First-principles data

With PET-OMat-S (machine-learned potential), we obtain for La2CoRhO6 (space group R-3) an elastic constant C44 of 43.78 GPa, a Poisson's ratio (Hill average) of 0.358, a longitudinal speed of sound in a polycrystal of 5.339 km/s, a transverse speed of sound in a polycrystal of 2.507 km/s and an elastic Debye temperature of 362.4 K.
With PET-MAD-S 1.6 (machine-learned potential), we obtain for CdSnSb2 (space group I-42d) an elastic constant C44 of 25.34 GPa, a Poisson's ratio (Hill average) of 0.304, a longitudinal speed of sound in a polycrystal of 3.463 km/s, a transverse speed of sound in a polycrystal of 1.836 km/s and an elastic Debye temperature of 187.0 K.
With PET-OMat-S (machine-learned potential), we obtain for WMn2Si (space group Cmmm) an elastic constant C44 of 125.3 GPa, a Poisson's ratio (Hill average) of 0.298, a longitudinal speed of sound in a polycrystal of 6.361 km/s, a transverse speed of sound in a polycrystal of 3.413 km/s and an elastic Debye temperature of 492.6 K.
Calculations on Sr2RuCuO6 (space group I4/m) with MACE-MPA-0 (machine-learned potential) yield an elastic constant C44 of 40.42 GPa, a Poisson's ratio (Hill average) of 0.356, a longitudinal speed of sound in a polycrystal of 5.391 km/s, a transverse speed of sound in a polycrystal of 2.548 km/s and an elastic Debye temperature of 367.8 K.
Calculations on ZnSnSbBi (space group R3m) with MACE-MPA-0 (machine-learned potential) yield an elastic constant C44 of 6.81 GPa, a Poisson's ratio (Hill average) of 0.398, a longitudinal speed of sound in a polycrystal of 2.744 km/s, a transverse speed of sound in a polycrystal of 1.131 km/s and an elastic Debye temperature of 118.0 K.
Calculations on Ti5Pt4Pd (space group P4/mmm) with EAM (force field) yield an elastic constant C44 of 55.31 GPa, a Poisson's ratio (Hill average) of 0.396, a longitudinal speed of sound in a polycrystal of 4.135 km/s, a transverse speed of sound in a polycrystal of 1.716 km/s and an elastic Debye temperature of 228.4 K.
Calculations on MgMnSi (space group P4/nmm) with MACE-MPA-0 (machine-learned potential) yield an elastic constant C44 of 50.29 GPa, a Poisson's ratio (Hill average) of 0.268, a longitudinal speed of sound in a polycrystal of 6.135 km/s, a transverse speed of sound in a polycrystal of 3.455 km/s and an elastic Debye temperature of 457.0 K.
Calculations on CrAlF6 (space group R-3) with GGA-PBEsol yield an elastic constant C44 of 71.95 GPa, a largest spin moment on one atom of 2.502 μB, a Poisson's ratio (Hill average) of 0.040, a longitudinal speed of sound in a polycrystal of 5.496 km/s, a transverse speed of sound in a polycrystal of 3.805 km/s and an elastic Debye temperature of 547.6 K.
With EAM (force field), we obtain for Fe4Pt5 (space group I4/mmm) an elastic constant C44 of 92.23 GPa, a highest zone-centre vibration of the computed cell of 279.3 cm⁻¹, a Poisson's ratio (Hill average) of 0.372, a longitudinal speed of sound in a polycrystal of 4.217 km/s, a transverse speed of sound in a polycrystal of 1.905 km/s and an elastic Debye temperature of 271.8 K.
With PET-OMAD-S (machine-learned potential), we obtain for CdHg2Zn2Te5 (space group I-4m2) an elastic constant C44 of 22.72 GPa, a Poisson's ratio (Hill average) of 0.337, a longitudinal speed of sound in a polycrystal of 3.083 km/s, a transverse speed of sound in a polycrystal of 1.530 km/s and an elastic Debye temperature of 161.4 K.
Calculations on Pd3AgCu2 (space group P-3m1) with EAM (force field) yield an elastic constant C44 of 35.30 GPa, a Poisson's ratio (Hill average) of 0.377, a longitudinal speed of sound in a polycrystal of 4.428 km/s, a transverse speed of sound in a polycrystal of 1.966 km/s and an elastic Debye temperature of 272.0 K.
With PET-MAD-S 1.6 (machine-learned potential), we obtain for KNaPH (space group P3m1) an elastic constant C44 of 6.07 GPa, a Poisson's ratio (Hill average) of 0.254, a longitudinal speed of sound in a polycrystal of 4.559 km/s, a transverse speed of sound in a polycrystal of 2.616 km/s and an elastic Debye temperature of 305.8 K.
With PET-OMat-S (machine-learned potential), we obtain for PdNiCu4 (space group P4/mmm) an elastic constant C44 of 97.78 GPa, a Poisson's ratio (Hill average) of 0.358, a longitudinal speed of sound in a polycrystal of 4.868 km/s, a transverse speed of sound in a polycrystal of 2.291 km/s and an elastic Debye temperature of 333.3 K.
With GGA-PBEsol, we obtain for SrCaGe (space group F-43m) an elastic constant C44 of 14.37 GPa, a Poisson's ratio (Hill average) of 0.255, a longitudinal speed of sound in a polycrystal of 4.214 km/s, a transverse speed of sound in a polycrystal of 2.416 km/s and an elastic Debye temperature of 248.5 K.
Calculations on Pd5Sn (space group R32) with PET-MAD-S 1.6 (machine-learned potential) yield an elastic constant C44 of 28.32 GPa, a Poisson's ratio (Hill average) of 0.382, a longitudinal speed of sound in a polycrystal of 4.199 km/s, a transverse speed of sound in a polycrystal of 1.836 km/s and an elastic Debye temperature of 246.2 K.
With EAM (force field), we obtain for CuAl8 (space group I4/mmm) an elastic constant C44 of 57.60 GPa, a Poisson's ratio (Hill average) of 0.341, a longitudinal speed of sound in a polycrystal of 6.708 km/s, a transverse speed of sound in a polycrystal of 3.295 km/s and an elastic Debye temperature of 447.6 K.
Calculations on Li3Hg2In3Se8 (space group P-4) with GGA-PBEsol yield an elastic constant C44 of 20.13 GPa, a Poisson's ratio (Hill average) of 0.340, a longitudinal speed of sound in a polycrystal of 3.152 km/s, a transverse speed of sound in a polycrystal of 1.552 km/s and an elastic Debye temperature of 173.9 K.
With MACE-MPA-0 (machine-learned potential), we obtain for Zr6PtPd (space group I4/mmm) an elastic constant C44 of 67.59 GPa, a Poisson's ratio (Hill average) of 0.349, a longitudinal speed of sound in a polycrystal of 4.690 km/s, a transverse speed of sound in a polycrystal of 2.260 km/s and an elastic Debye temperature of 274.9 K.
Calculations on NbNiCuAl (space group F-43m) with GGA-PBEsol yield an elastic constant C44 of 89.24 GPa, a Poisson's ratio (Hill average) of 0.365, a longitudinal speed of sound in a polycrystal of 5.846 km/s, a transverse speed of sound in a polycrystal of 2.698 km/s and an elastic Debye temperature of 381.3 K.
Calculations on Rh3NiGa2 (space group P4/mmm) with PET-OMat-S (machine-learned potential) yield an elastic constant C44 of 88.38 GPa, a Poisson's ratio (Hill average) of 0.339, a longitudinal speed of sound in a polycrystal of 5.221 km/s, a transverse speed of sound in a polycrystal of 2.579 km/s and an elastic Debye temperature of 361.4 K.
Calculations on SrAuP (space group P-6m2) with PET-OMat-S (machine-learned potential) yield an elastic constant C44 of 24.15 GPa, a Poisson's ratio (Hill average) of 0.302, a longitudinal speed of sound in a polycrystal of 3.798 km/s, a transverse speed of sound in a polycrystal of 2.024 km/s and an elastic Debye temperature of 234.2 K.
With MACE-MPA-0 (machine-learned potential), we obtain for Ba3Ru2O7 (space group I4/mmm) an elastic constant C44 of 47.27 GPa and a Poisson's ratio (Hill average) of 0.316.
With EAM (force field), we obtain for Co4NiCu2 (space group R-3m) an elastic constant C44 of 55.46 GPa, a Poisson's ratio (Hill average) of 0.317, a longitudinal speed of sound in a polycrystal of 5.225 km/s, a transverse speed of sound in a polycrystal of 2.706 km/s and an elastic Debye temperature of 402.0 K.
With PET-MAD-S 1.6 (machine-learned potential), we obtain for Hf2Ta4NbC7 (space group I4mm) an elastic constant C44 of 105.7 GPa and a Poisson's ratio (Hill average) of 0.240.